monoclinic niobium ditelluride (No. 12), uniaxial [010] strain of +0.75%; DFT-r2SCAN; electronic density of states near the Fermi level (within about 0.2 eV) 0.415 states/eV per atom; E_strain 0.332 meV atom⁻¹; applied uniaxial stress (σ > 0 for tension) 0.586 GPa
PtMo₂VS₈ (No. 10), at the lattice parameters of VMo₂PtSe₈; rev-vdW-DF2; total magnetic moment per atom 0.1 μ_B/atom
Co₃Ca₂P (No. 166); PBEsol+SOC; electronic density of states near the Fermi level (within about 0.2 eV) 0.989 states/eV per atom; largest on-site spin moment 0.457 μB; largest orbital moment magnitude on any atom 0.045 μB
La2Mo4O15 (P21/c), -0.5% biaxial strain in the (001) plane; DFT-PBEsol; average volume per atom 14 Å³/atom
HgSiS (P3m1); r2SCAN+rVV10; average volume per atom 23 Å³/atom
B1 zinc oxide, -1.5% strain along the [111] axis, no transverse cell relaxation; HSEsol; computed energy band gap 2.7 eV; vs expt.: unstrained ZnO (wurtzite, P63mc): band gap = 3.37 eV (bulk)
Sn2Cd6S7Se (P3m1); DFT-HSE06; computed minimum vertical band gap 1.693 eV; median optical transition energy 5.681 eV
GaPdY (No. 189); PET-MAD-S 1.6 (machine-learned potential); ΔE_f -0.9 eV atom⁻¹
Sn₄CuLiNbHf (No. 25); PET-OMat-S (machine-learned potential); average volume per atom 20 Å³/atom
Mn₂MgSSe₂ (No. 44); DFT-r2SCAN (remark: not the ground state); computed energy band gap 1.2 eV
Ta6Te3S (Amm2), at 6 GPa; r2SCAN+rVV10; electronic density of states near the Fermi level (within about 0.2 eV) 0.595 states/eV per atom
W3As4 (I4/mmm); PET-OMAD-S (machine-learned potential); C44 84.42 GPa; Poisson's ratio from the Hill-averaged bulk and shear moduli 0.244; longitudinal sound speed in the polycrystalline material 4.747 km s⁻¹; v_t (polycrystal) 2.763 km s⁻¹; elastic-constant Debye temperature T_D 364.4 K
Hf₃Si₃N₈ (No. 5), under biaxial strain of +1% in the (001) plane; HSE06@PBE; computed minimum vertical band gap 3.152 eV
TiCoF₆ (No. 225), at the lattice parameters of MnTiF₆; DFT-HSE06; total magnetic moment per atom 0.4 μ_B/atom
PdMn₂Hf₃ (No. 123); LAK; computed energy band gap 0.0 eV
ZnCdS₂ (No. 115), under biaxial strain of -1.6% in the (110) plane; HSE06@PBE; computed energy band gap 2.5 eV